r2SCAN+rVV10//rev-vdW-DF2 predicts that cyclic CH<sub>2</sub>CH<sub>2</sub>CHCHCH<sub>2</sub>CHCHCH adsorbed on the Rh(100) surface (remark: the same calculation in rev-vdW-DF2 missed its lab check; some starts fell apart, so it may be short-lived) has a formation energy relative to CH<sub>4</sub>(g) and H<sub>2</sub>(g) of 6.39 eV. RPBE//rev-vdW-DF2 predicts that HCO adsorbed on Mo(321) precovered with 1.8 acac per nm² (1.67 nm² cell, acac: acetylacetonate) (remark: the same calculation in rev-vdW-DF2 missed its lab check on clean surfaces; the layer has a lower arrangement that the search missed) has an E<sub>f</sub> [CH<sub>4</sub>(g)/H<sub>2</sub>O(g)/H<sub>2</sub>(g) reference] of 1.02 eV.